Simulation summary

[DFT-LDA] wurtzite GaN with Lu on 8.33% of the cation sites, (0001) film at -2% biaxial strain, one quasi-random Ga44Lu4N48 cell (remark: not checked against measurements): clamped static relative permittivity perpendicular to the c axis = 9.59, static dielectric tensor component ε_33 at fixed strain = 10.86
[r2SCAN meta-GGA] Sc- and Ta-codoped o-HfO2 (Pca2₁), Sc at 12.5% and Ta at 12.5% of the cation sublattice, stress-free, single Hf24Sc4Ta4O64 special quasirandom structure, collective polarization reversal through the Pbcm intermediate with oxygen crossing the cation planes (remark: the same calculation in r2SCAN+rVV10 missed its lab check; real films switch at far lower fields): intrinsic coercive field for forward switching, from the steepest slope of the energy path = 19.6 MV/cm, intrinsic switching field from the maximum slope of the energy path, backward = 18.5 MV/cm
[PBEsol on HSE06 geometries] monoclinic zirconia (P2_1/c, no. 14), nitrogen atom occupying an oxygen lattice site, S = 1/2 center of charge +2 and roughly C1 symmetry, on the O site coordinated by 3 Zr at 2.09 Å on average: integrated spin density summed over all N sites = 0.70 electrons, integrated spin density summed over all O sites = 0.28 electrons, integrated spin density summed over all Zr sites = 0.02 electrons
[PBEsol at r2SCAN's lattice] 4H-silicon carbide, carbon interstitial, 4H polytype, charge 0, Cs symmetry, local vibrational mode: the 2nd highest of 4, an asymmetric Si-C-Si stretch (remark: the ground state's spin is unsure): vibrational frequency in the harmonic approximation = 1004 1/cm
[r2SCAN+rVV10] polar orthorhombic (Pca21) HfO2 with Sn on 6.25% of the cation sites, (001) film at +2% biaxial strain, one quasi-random Hf30Sn2O64 cell, single domain, axis 1 the long one and 3 along the polarization as counted from fluorite (remark: not checked against measurements): elastic stiffness constant C44 = 91 GPa, elastic stiffness constant C55 = 68 GPa, elastic stiffness constant C66 = 111 GPa
[r2SCAN meta-GGA] aluminum nitride (AlN) (P6_3mc, no. 186), (0001) Shockley partial with b = 1/3⟨1-100⟩ and 90° character, slip vector 1/3⟨1-100⟩, slip plane (0001), line sense along ⟨11-20⟩, minimum-energy core found, arrayed dipoles with a core-to-core spacing of 14 Å (remark: not checked against measurements): shortest Al-N bond length at the N core = 1.81 angstrom, d_max(Al–N) at the N core = 1.98 angstrom
[harmonic transition-state theory on rev-vdW-DF2] reaction Cu(Cp)* → Cu(cyclo[CCHCHCHCH])* + H* on Al-terminated θ-CuAl2(001) (remark: this method missed its lab check on barriers): log10 of the forward rate constant in s⁻¹ at 200 °C = -0.5, log10 of the forward rate constant in s⁻¹ at 300 °C = 1.7, log10 of the forward rate constant in s⁻¹ at 400 °C = 3.3, log10 of the reverse rate coefficient in s⁻¹ per surface site at 300 °C, for unit coverages of the reacting species = 2.0
[r2SCAN+rVV10] a free-standing (111) film of 5 cation layers cut from polar orthorhombic (Pca21) HfO2, polar axis c, 1×2 cell, with 1 × (F⁻ added on the positive face and O replaced by F on the negative face) per 90 Å² cell (remark: not checked against measurements): cation sublattice layer spacing L1–L2 (L1 at the positive face of the polarization P) = 2.946 angstrom, cation sublattice layer spacing L2–L3 (L1 at the positive face of the polarization P) = 2.944 angstrom, cation sublattice layer spacing L3–L4 (L1 at the positive face of the polarization P) = 2.948 angstrom, cation sublattice layer spacing L4–L5 (L1 at the positive face of the polarization P) = 2.933 angstrom
[B2GP-PLYP-D3(BJ)//ωB97X-D3(BJ)] the gas-phase dissociative ionization e⁻ + RhOCl → RhCl + O⁺ + 2 e⁻ (remark: not checked against measurements): thermodynamic threshold energy at 0 K = 17.69 eV
[transition-state theory on optB88-vdW//r2SCAN+rVV10] Cu2O(100) with bridging OH at an areal density of 5.6/nm², standing in for copper's native oxide, reaction C4H12NOSi* + H* → C4H13NOSi at a full inhibitor layer of bis(dimethylamino)dimethylsilane (bound by SiMe2(NMe2)2 + H* → SiC4H12N* + C2H7N; 1.4 per nm²), 1.43 nm² periodic slab model (remark: r2SCAN+rVV10 missed its lab check on layers' densities and losses; a higher saddle may lie on the way; the saddle may be that of another motion): activation energy of the forward reaction from the local Arrhenius slope at 250 °C = 2.08 eV, lg(k_forward/s⁻¹) at 250 °C = -7.6, log10 of the reverse rate constant in s⁻¹ at 250 °C = 11.3
[r2SCAN on HSE06 geometries] rutile tin dioxide, aluminum atom occupying a tin lattice site, charge 0, spin 1/2, about C2v symmetry, nucleus: Al with 6 O at 1.85 to 2.12 Å, part of the defect, 2.12 Å from the atom with the most spin (remark: the isotropic part lacks core polarization): isotropic ²⁷Al HFCC = -13.0 MHz, axial part b of the aluminum-27 hyperfine interaction (A∥ = A_iso + 2b) = 0.54 MHz
[RPBE ΔSCF on r2SCAN+rVV10 geometries] bare NiAl(110), N atom (bonded to 2 Ni and 3 Al of the surface) of reacted NF3 (split into N (on Al and Ni) and 3 × F (on Al)), coverage 1.08 per nm² (remark: not checked against measurements; other products may be lower): XPS chemical shift of N 1s vs. N bonded to 3 F in NF3(g) (adsorbate-free surface work function added) = -12.67 eV
[r2SCAN meta-GGA] amorphous In-Zn-O with In:Zn = 1:3, O atom (bonded to 1 In and 3 Zn; to 1 In and 4 Zn without the defect; 3.83 Å from the defect) at interstitial H (charge -1; as H on metal; nearest metals In at 2.0 Å, In at 2.1 Å, Zn at 2.4 Å, Zn at 2.6 Å and Zn at 2.7 Å) (remark: not checked against measurements; a learned potential made the glass; usually not the lowest form at this charge; without the cell's charged background, about 0.2 eV higher per unit of positive charge; with the core hole its sign may differ): initial-state contribution to the O 1s binding energy shift from the average over O atoms in the defect-free film = -0.21 eV, initial-state O 1s core-level shift (CLS) from the same atom's binding energy in the pristine structure = -0.14 eV
[r2SCAN meta-GGA] Al2Si2Y (P-3m1, no. 164), structure optimized with r2SCAN: ρ₀λ product along a (constant mean free path approximation) = 12.5 ×10⁻¹⁶ Ω m², product of bulk resistivity and electron mean free path for current along c, with constant mean free path = 103 ×10⁻¹⁶ Ω m², ρλ (constant λ, from direction-averaged σ) = 17.6 ×10⁻¹⁶ Ω m²
[HSE06 ΔSCF on r2SCAN+rVV10 geometries] bare Si(100), with buckled dimers (p(2×2)), C atom (bonded to 3 H and N; one of 2 alike) of intact adsorbed SiMe3(NMe2), coverage 0.85 per nm² (remark: not checked against measurements): XPS chemical shift of C 1s with respect to C bonded to 3 H and one N in gaseous (dimethylamino)trimethylsilane = -0.05 eV
[HSE06 on r2SCAN geometries] InGaZnO4 (space group R3m) doped with 3.1×10²¹ cm⁻³ Sc on 25% of the Zn sites, host crystal with unmixed Ga and Zn layers at its undoped r2SCAN lattice constants, regularly spaced neutral dopants, without spin-orbit effects (remark: not checked against measurements): ratio of free-electron concentration to dopant concentration = 1, calculated energy gap of the pure host crystal = 2.996 eV
[r2SCAN meta-GGA] 3C-SiC:P (F-43m, [P] = 3.0×10²¹ cm⁻³, 6.25% of Si sites), periodic neutral impurities, r2SCAN lattice of the undoped host (remark: the same calculation in HSE06 missed its lab check): SOC-induced change in the optical effective mass (undoped host, rigid-band approximation, same electron concentration) = 0.0 %
[CCSD(T)//ωB97M-V] gas-phase reaction BH2(nPr) → BH3 + propene (remark: the same calculation in ωB97M-V missed its lab check; the saddle lies below the separated products): ΔH^‡(298 K), single step = 80.9 kJ mol⁻¹
[B2GP-PLYP-D3(BJ)//ωB97X-D3(BJ)] gas-phase dissociation SnH2(OMe) → SnH2 + OCH3 (remark: not checked against measurements): BDE at 0 K = 2.19 eV
[ωB97X-D3(BJ)] gaseous WCl5I: permanent electric dipole moment (μ) = 0.83 D
[r2SCAN+rVV10] shorted SrRuO3(001)/BaTiO3(001)/SrRuO3(001) MFM stack (tetragonal P4mm ferroelectric, SrO electrode termination), 17 cation planes thick, ending in TiO2, cubic perovskite SrRuO3 strained to fit the film, abrupt single-domain model, with Zr in place of all the outermost cations at its top interface, polarized away from the top interface (remark: not checked against measurements): perpendicular strain ε_⊥ at the centre of the film, measured from bulk with the same in-plane lattice = -0.7 %, mean cation–anion relative polar displacement along the plane normal in the bulk = 0.14 angstrom
[LAK on r2SCAN geometries] amorphous phase of In-Ga-Zn-O with 5:1:6 cation stoichiometry, O atom (bonded to 2 In and 2 Zn; 3.76 Å from the defect) at interstitial H (charge +1; as a hydroxyl; nearest metals Zn at 2.6 Å, In at 2.7 Å, In at 2.7 Å, In at 2.9 Å and Zn at 2.9 Å) (remark: such values missed their lab check; a learned potential made the glass): C_Q (e²qQ/h) of ¹⁷O = 2.44 MHz
[r2SCAN meta-GGA] N-doped bcc Mo Σ75 (3 -4 0)/(2 -11 10) 52.2° asymmetric GB, lowest-energy structure located, 1.34 solutes per nm²: shortest N–Mo interatomic distance = 2.03 angstrom, average atoms-in-molecules (AIM) charge of the N solutes = -1.48 e, average Voronoi volume per N solute atom = 11.3 Å^3
[HSE06 ΔSCF on r2SCAN+rVV10 geometries] hydroxyl-covered MgO(111) bearing 13.1 bridge-bonded OH per nm², Ti atom (bonded to 4 Cl, and to O of the surface) of intact adsorbed TiCl4, adsorbate coverage of 1.09 per nm² (remark: its lab check passed, but had no case like this; its calibration, in a metal, may not carry over; a bond of the surface opens; less sure, as electrons probably drifted into a level that the hole pulls down; less sure for a transition metal in a compound): binding energy E_b of the titanium 2p3/2 level with respect to the vacuum level of the surface without adsorbates (calibrated to one measured line) = 460.42 eV
[transition-state theory on rev-vdW-DF2//r2SCAN+rVV10] non-crystalline Al2O3 with 7.2 surface OH groups per square nanometer, reaction O-H* + B2H6 → O-B2H5* + H2, 1.11 nm² slab cell, gas phase at 10 Pa (remark: this method missed its lab check on sticking probabilities; a higher saddle may lie on the way; includes a surface proton's move; one patch of a glass that a learned potential made; other bonds change too; the slab has a lower form): log10(r_net / s⁻¹) per site at 150 °C, competing reactions neglected = -2.1, log10(r_net / s⁻¹) per site at 250 °C, competing reactions neglected = -1.5, log10(r_net / s⁻¹) per site at 350 °C, competing reactions neglected = -1.1, log10(r_net / s⁻¹) per site at 450 °C, competing reactions neglected = -0.8
[RPBE-D3//r2SCAN+rVV10] InCp adsorbed on α-cristobalite SiO2(101) with 4.9 single silanols per nm², 0.61 intact molecules per nm² (remark: the same calculation in r2SCAN+rVV10 missed its lab check): binding energy to the surface (negative if bound) = -0.55 eV
[B3LYP-D4/C-PCM] TS1 of Si-N scission by H2SO4(aq) (silicon nitride modeled as the cluster Si(NH2)3-N(SiH3)2), 3 further explicit waters, etchant at 1 mol/L, its parts already together, associative path; at this point: Si-O forms: Si–N(leaving group) distance = 1.692 angstrom, magnitude of the imaginary vibrational frequency = 45 1/cm, length of the partially formed Si-O bond = 2.709 angstrom, angle between the forming bond and the leaving-group bond = 85 degrees
[r2SCAN meta-GGA] Ga2O3 with an amorphous structure, O atom (bonded to 3 Ga; 3.94 Å from the defect) at an O vacancy (charge +2; the missing O was bonded to 3 Ga; nearest metals Ga at 1.8 Å, Ga at 2.2 Å, Ga at 2.4 Å, Ga at 2.4 Å and Ga at 3.2 Å) (remark: such values missed their lab check; a learned potential made the glass; includes a lasting rearrangement of the glass; the sign means little, as η is near 1): C_Q (e²qQ/h) of ¹⁷O = -4.91 MHz, asymmetry parameter of the nuclear quadrupole interaction = 0.93
[ωB97X-D3(BJ)] gaseous InMe2(NH2)⁺, doublet, cation of: amidodimethylindium: Hirshfeld partial charge on indium = 0.81 e, Hirshfeld fragment charge per coordinated methyl group = -0.05 e, amido ligand charge (Hirshfeld) = 0.29 e, Hirshfeld atomic spin population of indium = 0.03, spin population (Hirshfeld) of each Me ligand = 0, amido ligand spin population (Hirshfeld) = 0.97
[DFT (PBEsol)] silicon on the Al sublattice at the Σ3 (112)[1-10] symmetric tilt grain boundary in RuAl with the CsCl structure, solute coverage 1.15 atoms/nm² (remark: not checked against measurements; the solute's site lies off the boundary plane): most-stable-site segregation energy, bulk RuAl same-site reference, negative when bound = 0.07 eV
[harmonic transition-state theory on RPBE//rev-vdW-DF2] reaction PhEt* → cyclo[C(CH2CH2)CHCHCHCHCH]* + H* on Ru(10-15), PhEt: ethylbenzene: log10 of the forward rate constant in s⁻¹ at 200 °C = 8.9, log10 of the forward rate constant in s⁻¹ at 300 °C = 9.5, log10 of the forward rate constant in s⁻¹ at 400 °C = 9.9, log10 of the reverse rate coefficient in s⁻¹ per surface site at 300 °C, for unit coverages of the reacting species = 6.5, log10 of the fraction of gas-phase collisions with the surface that lead to reaction at 300 °C = -2.2
[r2SCAN+rVV10] perovskite SrHfO3 with 1 Sc for Hf and 1 F for O in 8 formula units, lowest arrangement found, stress-free, space group P1 (remark: not checked against measurements): fraction of O character at the top of the valence band = 0.94, proportion of the conduction band edge derived from hafnium states = 0.81, proportion of the conduction band edge derived from strontium states = 0.10, proportion of the conduction band edge derived from oxygen states = 0.06